| Crystal | Space group | System | Functional | Remark | Result |
|---|---|---|---|---|---|
| PdHF<sub>6</sub> | C2/m | (001) biaxial strain, ε<sub>∥</sub> = +1.5%, ε<sub>⊥</sub> = 0 | r2SCAN+D3(BJ) | - | energy relative to the unstrained cell -0.385 meV/atom; mean in-plane stress, positive in tension 0.635 GPa |
| Ag3PSe4 | Pmn21 | +1.5% biaxial strain in the (001) plane | r²SCAN | - | energy relative to the unstrained cell 2.563 meV/atom; mean in-plane stress, positive in tension 1.151 GPa |
| Sb<sub>4</sub>MnSe<sub>8</sub> | R-3m | +2.4% (0001) biaxial strain | SevenNet-l3i5 (machine-learned potential) | - | energy relative to the unstrained cell 5.882 meV/atom; mean in-plane stress, positive in tension 1.429 GPa |
| Sc-Pd-Pt-Ga compound Sc<sub>4</sub>PdPt<sub>2</sub>Ga | R-3m | uniaxially strained by -1.5% along [0001] | SevenNet-0 (machine-learned potential) | - | energy relative to the unstrained cell 0.593 meV/atom; uniaxial stress, positive in tension -0.646 GPa |
| ordered Mg<sub>0.5</sub>Zn<sub>0.5</sub>O | P3m1 | uniaxially strained by +1.5% along [11-20] | LDA+U | - | energy relative to the unstrained cell 0.925 meV/atom; uniaxial stress, positive in tension 1.920 GPa |
| tantalum oxide (Ta<sub>2</sub>O<sub>5</sub>) | C2/m | uniaxially strained by -2.4% along [100] | PBEsol | - | energy relative to the unstrained cell 1.458 meV/atom; uniaxial stress, positive in tension -0.772 GPa |
| LuNi5 | P6/mmm | +2% uniaxial strain along [0001] | HSE06 | doubtful | energy relative to the unstrained cell 3.661 meV/atom; uniaxial stress, positive in tension 4.237 GPa |
| Co-Pt-Ni compound Co<sub>4</sub>PtNi<sub>4</sub> | I4/mmm | uniaxially strained by +2.4% along [100], zero transverse strain | EAM (force field) | - | energy relative to the unstrained cell 5.592 meV/atom; uniaxial stress, positive in tension 6.362 GPa |